Calculated properties

1. interfacial Ni in the Ru(0001)/Ti-TiN(111) coincidence interface (Ti-terminated TiN), preferred site, area per solute 1.01 nm², surface cell ratio 16:13, relative rotation 13.9°, residual TiN strain 0.3% / 0.3%: r2SCAN (remark: an idealized interface, with no sites tried inside the TiN) shortest Ni-Ti distance from the solute 2.38 Å, shortest Ni-Ru distance from the solute 2.53 Å, Bader charge of the Ni solute -0.27 e, Hirshfeld magnetic moment of the Ni solute 0.00 μB, Voronoi volume of the Ni solute 13.4 Å³